Relaxed structures from a DFT study of interstitial H near the interface of Si3N4 on Si(111)

They can include metastable forms and reference structures, such as a clean host or a free molecule. Learned potentials proposed many of the starting structures, and made any amorphous part.

A periodic cell (H51N166Si344, charge -1), relaxed in HSE06:
561
Lattice="11.5491 13.3358 0 -11.5491 13.3358 0 -0.9832 0.6514 26.3475" pbc="T T T"
Si 1.614 3.39 0.493
Si -4.112 6.505 0.452
Si -0.403 6.685 0.463
Si 1.613 16.724 0.496
Si -4.111 19.84 0.454
Si -0.401 20.021 0.466
Si 3.613 6.923 0.565
Si 3.615 20.26 0.564
Si -5.86 10.204 0.712
Si 1.782 10.183 0.653
Si 5.689 10.205 0.714
Si -0.322 13.65 0.73
Si 11.227 13.651 0.729
Si -6.263 16.937 0.706
Si 5.285 16.938 0.705
Si 1.783 23.519 0.653
Si -8.055 13.525 0.772
Si 3.494 13.525 0.773
Si -2.227 10.235 0.924
Si -2.225 23.572 0.927
Si -2.199 3.387 0.994
Si -2.2 16.722 0.997
Si -4.059 13.52 1.148
Si 7.49 13.52 1.147
Si 1.644 5.689 1.181
Si 1.649 19.024 1.183
Si -0.231 9 1.26
Si -0.229 22.335 1.262
Si -4.07 8.85 1.391
Si 7.48 8.851 1.391
Si -7.863 9.102 1.452
Si 3.686 9.101 1.453
Si -9.97 12.399 1.493
Si -6.08 12.403 1.546
Si 1.579 12.398 1.494
Si 5.47 12.404 1.549
Si -6.1 19.101 1.526
Si 5.45 19.101 1.526
Si -2.217 5.666 1.591
Si -8.058 15.723 1.569
Si 3.492 15.723 1.57
Si -4.281 15.814 1.609
Si 7.268 15.814 1.607
Si -2.216 19.002 1.592
Si -0.219 2.414 1.716
Si -0.219 15.748 1.718
Si -2.113 12.422 1.798
Si 9.437 12.424 1.799
Si 1.667 5.697 3.659
Si -0.225 9.02 3.714
Si 1.675 19.032 3.663
Si -0.222 22.352 3.717
Si -4.098 8.986 3.792
Si 7.451 8.983 3.794
Si 3.638 9.057 3.814
Si 3.639 22.395 3.813
Si -2.195 5.719 3.93
Si -9.916 12.4 3.865
Si -6.061 12.412 3.885
Si 1.632 12.4 3.866
Si 5.486 12.412 3.89
Si -7.99 15.73 3.914
Si 3.558 15.729 3.915
Si -4.16 15.759 3.946
Si 7.39 15.76 3.944
Si -6.035 19.088 3.888
Si -2.195 19.052 3.93
Si 5.514 19.09 3.889
Si -0.241 2.387 4.025
Si -0.243 15.722 4.027
Si -2.122 12.394 4.077
Si 9.429 12.394 4.08
Si 1.692 7.911 4.532
Si 1.698 21.246 4.534
Si 3.562 4.63 4.622
Si -2.148 7.956 4.622
Si -7.973 11.277 4.613
Si -4.124 11.251 4.603
Si 3.574 11.275 4.614
Si 7.426 11.251 4.601
Si -0.223 17.973 4.648
Si 3.571 17.962 4.633
Si -2.146 21.288 4.623
Si -0.23 4.635 4.652
Si -6.021 7.962 4.679
Si 5.527 7.959 4.679
Si -0.215 11.215 4.687
Si -9.875 14.598 4.745
Si -6.061 14.624 4.708
Si 1.673 14.598 4.747
Si 5.488 14.628 4.71
Si 9.335 14.644 4.749
Si -4.128 17.966 4.716
Si 7.421 17.967 4.713
Si -0.212 24.548 4.686
Si -2.216 14.642 4.751
Si 1.69 7.915 6.926
Si 1.694 21.25 6.928
Si -0.258 4.615 7.019
Si 3.576 4.612 7.002
Si -6.034 7.967 7.032
Si -2.172 7.952 6.987
Si 5.514 7.955 7.032
Si -7.957 11.282 6.958
Si -4.138 11.3 6.977
Si -0.238 11.278 7.027
Si 3.588 11.278 6.958
Si 7.411 11.279 6.976
Si 3.586 17.943 7.021
Si -0.253 17.952 7.01
Si -2.172 21.276 6.987
Si -0.235 24.608 7.026
Si -4.109 4.623 7.057
Si -9.871 14.612 7.091
Si -6.031 14.619 7.055
Si -2.223 14.617 7.097
Si 1.674 14.612 7.092
Si 5.51 14.628 7.061
Si 9.337 14.623 7.097
Si -4.112 17.952 7.058
Si 1.685 10.148 7.718
Si -2.203 10.187 7.717
Si -2.197 23.512 7.714
Si 1.693 23.484 7.718
Si 1.653 3.517 7.85
Si -4.112 6.85 7.791
Si -0.236 6.834 7.759
Si 3.597 6.816 7.799
Si -6.045 10.199 7.804
Si 5.497 10.187 7.801
Si -11.811 13.517 7.841
Si -7.937 13.478 7.801
Si -0.268 13.521 7.845
Si 3.607 13.475 7.8
Si -6.042 16.849 7.83
Si -2.179 16.836 7.848
Si -4.112 20.176 7.8
Si -0.23 20.169 7.758
Si 3.606 20.153 7.802
Si -2.191 3.504 7.864
Si -4.145 13.496 7.908
Si 7.406 13.491 7.865
Si 1.655 16.853 7.851
Si 5.53 16.853 7.86
Si -2.204 10.208 10.042
Si 1.681 10.186 10.042
Si -2.203 23.512 10.037
Si 1.691 23.522 10.042
Si -4.134 6.841 10.14
Si -0.234 6.824 10.108
Si -7.916 13.462 10.135
Si 3.625 13.466 10.134
Si -4.133 20.147 10.149
Si -0.23 20.168 10.105
Si -2.21 3.481 10.242
Si 1.631 3.521 10.23
Si 3.626 6.793 10.167
Si -6.051 10.216 10.169
Si 5.493 10.184 10.165
Si -11.806 13.552 10.212
Si -0.269 13.552 10.217
Si -2.163 16.834 10.211
Si -6.041 16.863 10.197
Si 1.652 16.857 10.23
Si 5.569 16.851 10.248
Si 3.624 20.129 10.171
Si 7.397 13.484 10.26
Si -4.151 13.635 10.303
Si -0.263 9.086 10.71
Si -0.246 22.422 10.711
Si -7.983 9.035 10.833
Si 3.548 9.028 10.83
Si -4.104 9.079 10.833
Si -7.959 15.693 10.827
Si 3.616 15.7 10.831
Si -4.106 22.389 10.835
Si -2.195 5.744 10.867
Si -9.853 12.399 10.873
Si -2.218 12.404 10.87
Si 1.683 12.401 10.874
Si 9.372 12.367 10.88
Si -2.174 19.078 10.869
Si 1.683 5.761 11.006
Si 1.684 19.097 11.008
Si -0.288 2.445 11.117
Si -6.043 12.397 11.099
Si 5.47 12.361 11.109
Si -0.269 15.779 11.114
Si -6.008 19.049 11.104
Si 5.551 19.067 11.104
Si 7.444 15.686 11.16
Si -4.113 16.016 11.289
H -4.146 17.538 11.904
Si -0.286 9.081 12.999
Si -0.29 22.414 13
Si 3.471 9.042 13.146
Si -7.925 15.691 13.13
Si 3.602 15.693 13.13
Si 3.466 22.384 13.146
Si -2.197 5.804 13.187
Si -4.157 9.087 13.152
Si -2.174 12.347 13.193
Si 9.375 12.341 13.202
Si -9.882 12.455 13.21
Si 1.665 12.452 13.212
Si -2.203 19.122 13.186
Si -4.159 22.407 13.154
Si 1.776 5.801 13.397
Si 1.768 19.14 13.399
Si -6.155 12.324 13.535
Si 5.395 12.319 13.546
Si -5.946 19.06 13.541
Si -0.295 2.567 13.555
Si 7.468 15.64 13.637
Si -0.311 15.9 13.555
Si 5.593 19.076 13.55
Si -4.073 15.603 13.696
Si -2.191 8.046 13.871
Si -0.207 11.255 13.885
Si -2.189 21.365 13.871
Si -0.201 24.589 13.884
Si -6.119 8.099 13.994
Si 5.427 8.078 13.997
Si 7.444 11.242 14.007
Si -4.105 11.256 14.008
Si -9.868 14.709 14.024
Si 1.662 14.706 14.026
Si 1.522 8.061 14.068
Si -7.894 17.818 14.089
Si 3.644 17.821 14.085
Si 1.521 21.399 14.069
Si -0.255 5.034 14.198
Si -8.16 11.124 14.166
Si 3.384 11.118 14.167
Si -0.26 18.37 14.203
Si -3.916 4.653 14.332
Si -2.026 14.385 14.312
Si 9.534 14.397 14.291
Si 5.32 14.552 14.335
Si -3.912 17.96 14.339
Si -6.214 14.541 14.357
H -3.925 11.056 15.479
H 7.625 11.055 15.479
N -1.878 8.217 15.591
N -6.167 8.708 15.616
N 5.384 8.707 15.614
N 0.145 11.218 15.625
N -1.877 21.551 15.59
N 0.144 24.558 15.624
N -9.586 14.793 15.734
N 1.964 14.788 15.733
N -8.003 17.214 15.695
N 3.54 17.217 15.69
N -0.551 5.871 15.813
N 1.031 8.429 15.791
N -8.551 10.456 15.811
N 2.999 10.452 15.812
H -4.429 15.463 15.821
H 7.111 15.468 15.799
N -0.548 19.205 15.822
N 1.03 21.768 15.792
N -1.694 13.571 15.868
N 9.841 13.58 15.855
N -3.457 4.795 16.027
H -2.18 9.113 15.959
N -3.458 18.142 16.044
H -2.18 22.447 15.955
N -6.767 14.562 16.084
N 4.788 14.573 16.066
H -5.403 8.382 16.201
H 6.145 8.374 16.2
Si -0.429 7.614 16.304
Si 1.326 10.104 16.315
Si -8.197 15.578 16.312
Si 3.35 15.58 16.304
Si -0.429 20.948 16.306
Si 1.326 23.442 16.314
H -10.011 14.122 16.375
H 1.538 14.122 16.379
Si -1.836 5.009 16.634
Si -7.248 9.579 16.623
Si 4.303 9.573 16.623
Si -1.838 18.345 16.642
H -0.296 3.186 16.668
Si -0.582 12.389 16.663
H -0.298 16.519 16.669
Si -0.587 25.73 16.658
N -4.385 15.579 16.832
N 7.171 15.572 16.809
N -1.267 3.395 16.86
N -1.267 16.73 16.866
Si -2.778 13.36 17.206
Si 8.763 13.364 17.197
N -4.5 13.012 17.281
N 7.043 13.01 17.274
Si -4.435 17.276 17.268
Si 7.113 17.267 17.258
Si -7.51 17.726 17.284
Si 4.036 17.725 17.279
Si -5.601 14.488 17.387
Si 5.948 14.486 17.375
H 3.241 7.626 17.512
H -3.367 7.897 17.534
N -5.909 17.944 17.527
N 5.641 17.936 17.509
H 3.236 20.968 17.51
H -3.364 21.223 17.537
H -8.03 12.429 17.58
H 3.517 12.417 17.578
H 2.009 5.429 17.675
N -6.327 10.571 17.682
N 5.222 10.568 17.681
N -1.875 11.906 17.676
N 0.654 13.048 17.731
N -10.901 13.051 17.729
H 2.011 18.772 17.668
N -1.882 25.247 17.666
N 3.669 8.504 17.791
N 3.666 21.844 17.79
N -8.284 16.21 17.895
N 3.266 16.208 17.889
N 2.947 5.527 18.042
N -0.707 8.158 18.041
N 0.995 10.397 18.019
Si -4.933 11.506 18.043
Si 6.615 11.503 18.041
N 2.948 18.862 18.04
N -0.707 21.496 18.041
N 0.994 23.737 18.018
N -1.987 5.819 18.149
H -11.243 13.882 18.202
H 0.307 13.877 18.206
N -1.973 19.153 18.161
Si -1.901 2.715 18.287
Si -1.901 16.051 18.292
Si -2.275 7.446 18.388
N -2.156 14.375 18.441
N 9.39 14.376 18.434
Si -2.271 20.778 18.393
N -3.697 10.362 18.535
N 7.853 10.362 18.532
N -8.329 12.154 18.509
N 3.222 12.15 18.51
N -3.37 3.612 18.641
Si -9.994 11.933 18.706
Si 1.556 11.93 18.708
N -3.366 16.951 18.651
H -1.501 5.38 18.921
H -1.465 18.723 18.924
Si 0.089 9.338 19.035
N -6.414 14.767 19.026
N 5.136 14.766 19.015
Si 0.089 22.676 19.034
Si -2.304 11.214 19.144
Si -2.304 24.552 19.138
H 0.147 3.518 19.161
Si -7.096 11.155 19.176
Si 4.455 11.151 19.177
H 0.148 16.853 19.166
Si -7.109 8.383 19.298
Si 4.442 8.38 19.3
N -0.595 2.891 19.435
N -5.418 8.114 19.376
Si 3.77 15.892 19.45
N -0.593 16.224 19.44
N -5.416 21.449 19.378
N -5.662 12.063 19.488
N 5.888 12.061 19.486
H -4.215 14.418 19.547
H 7.333 14.418 19.541
Si -7.777 15.893 19.455
Si 3.087 5.575 19.75
Si -4.202 9.253 19.678
Si 3.085 18.912 19.748
Si -4.199 22.588 19.678
Si -2.857 14.003 19.946
Si 8.691 14.004 19.941
H -9.905 15.086 19.927
H 1.644 15.083 19.925
N -3.072 7.78 19.991
N -1.202 10.152 20.008
N -3.069 21.118 19.994
N -1.201 23.493 20.005
N 3.709 20.463 20.148
Si -3.754 4.174 20.174
N 3.711 7.126 20.151
Si -5.964 13.58 20.174
Si 5.584 13.579 20.168
Si -3.75 17.511 20.181
N -4.935 5.414 20.295
N -7.423 9.813 20.265
N 4.127 9.811 20.265
N -2.954 12.327 20.319
N 8.595 12.329 20.314
N -7.477 17.497 20.279
N 4.072 17.496 20.272
N -4.931 18.75 20.302
N 1.185 8.997 20.352
N -10.038 11.963 20.442
N 1.511 11.961 20.443
N 1.184 22.334 20.351
N 1.535 6.105 20.54
Si -4.713 7.014 20.472
N -9.099 15.317 20.5
N 2.45 15.318 20.496
N 1.534 19.44 20.54
Si -4.711 20.351 20.476
Si 2.207 7.687 20.83
H -2.465 7.884 20.808
Si 2.205 21.024 20.829
H -2.464 21.224 20.812
N -2.262 4.521 20.935
N -2.259 17.856 20.943
Si -1.173 3.156 21.006
Si -1.172 16.49 21.01
N -4.342 9.932 21.215
N 7.207 9.934 21.214
N -2.374 15.149 21.16
N 9.173 15.151 21.154
N -4.771 16.572 21.236
N 6.777 16.572 21.23
Si -6.034 17.749 21.227
Si 5.513 17.748 21.223
N -7.173 12.956 21.271
N 4.375 12.957 21.265
Si 1.364 10.482 21.369
Si 1.363 23.819 21.368
Si -8.778 12.51 21.617
Si 2.771 12.509 21.616
N -4.973 13.987 21.57
N 6.575 13.988 21.564
Si -3.806 11.545 21.712
Si 7.743 11.546 21.708
N 0.333 3.914 21.788
Si -1.334 10.097 21.783
N 0.338 17.248 21.792
Si -1.334 23.436 21.781
Si 0.668 5.572 21.905
Si 0.669 18.908 21.908
Si -7.781 9.648 22.029
Si 3.769 9.647 22.031
Si -3.933 15.295 21.974
Si 7.615 15.295 21.97
N -5.012 7.352 22.145
N -5.011 20.69 22.148
Si -9.464 15.296 22.211
Si 2.083 15.297 22.209
N -8.807 10.934 22.334
N 2.743 10.934 22.334
N 2.724 8.262 22.378
N 2.724 21.598 22.376
Si -2.113 5.035 22.524
N -0.835 6.205 22.526
Si -4.944 8.975 22.543
N 0.15 10.432 22.517
Si -2.11 18.371 22.53
N -0.833 19.541 22.529
Si -4.943 22.313 22.543
N 0.15 23.771 22.516
N -2.426 11.163 22.599
Si -6.054 13.138 22.573
Si 5.494 13.139 22.568
N -2.426 24.502 22.597
N -1.936 8.695 22.756
N -9.115 13.677 22.77
N 2.434 13.678 22.767
N -1.935 22.033 22.756
N -6.349 18.32 22.875
N 5.198 18.319 22.871
N -5.014 11.888 23.004
N 6.535 11.891 23
H 2.603 5.482 23.117
N -6.468 9.551 23.059
N 5.082 9.553 23.06
H 2.606 18.821 23.118
N -10.938 15.259 23.191
N 0.612 15.258 23.193
N -3.483 5.509 23.323
N 1.685 5.885 23.287
N -8.207 16.029 23.255
N 3.341 16.03 23.253
N -3.481 18.847 23.326
N 1.687 19.223 23.288
N -1.595 3.608 23.4
Si -5.081 6.109 23.389
N -1.592 16.946 23.406
Si -5.079 19.447 23.391
Si 0.103 3.524 23.489
Si 0.105 16.859 23.493
Si -1.065 7.474 23.653
N -3.731 15.24 23.672
N 7.816 15.239 23.668
Si -1.064 20.812 23.654
Si 1.971 7.544 23.775
Si -2.643 9.918 23.787
Si 1.973 20.881 23.774
Si -2.642 23.258 23.785
N -6.579 13.907 24.015
N 4.97 13.908 24.011
Si -8.243 14.414 24.03
Si 3.305 14.414 24.028
Si -7.144 17.188 24.007
Si 4.403 17.188 24.005
N 0.424 8.207 24.134
N -4.261 9.532 24.075
Si -5.601 10.653 24.066
Si 5.949 10.656 24.066
N 0.426 21.545 24.134
N -4.26 22.872 24.075
Si 0.187 9.942 24.175
Si 0.188 23.28 24.174
Si -2.419 2.668 24.587
Si -5.184 14.862 24.563
Si 6.364 14.862 24.561
Si -2.417 16.005 24.59
N -1.38 10.159 24.907
Si 0.597 15.05 24.901
Si -10.952 15.052 24.9
N -5.941 16.318 24.883
N 5.608 16.318 24.88
N -1.379 23.499 24.906
Si -3.188 5.701 25.005
H 3.893 7.995 24.964
H -9.529 11.193 24.963
H 2.019 11.191 24.962
Si -3.186 19.039 25.008
H 3.894 21.338 24.963
N -1.863 6.873 25.131
N -1.86 20.211 25.134
N 0.635 3.492 25.161
N -4.808 6.45 25.152
N 2.963 7.65 25.17
H -6.592 12.25 25.218
H 4.957 12.252 25.219
N 0.64 16.825 25.164
H -5.257 16.991 25.224
H 6.291 16.991 25.222
N -4.806 19.788 25.155
N 2.965 20.987 25.17
N 1.127 10.827 25.267
H -1.419 11.084 25.315
H -8.156 18.911 25.321
H 3.393 18.912 25.32
N 1.128 24.164 25.266
H -1.418 24.423 25.315
N -1.19 1.473 25.351
N -6.481 11.248 25.378
N 5.071 11.251 25.38
N -9.381 14.331 25.384
N 2.17 14.329 25.384
N -1.188 14.809 25.353
N -7.662 18.03 25.394
N 3.888 18.031 25.393
N -3.001 4.035 25.594
H -3.876 13.324 25.609
H 7.67 13.323 25.608
N -3 17.372 25.597
H -3.403 11.27 25.833
H 8.149 11.275 25.837
N -4.471 14.1 25.866
N 7.076 14.1 25.864
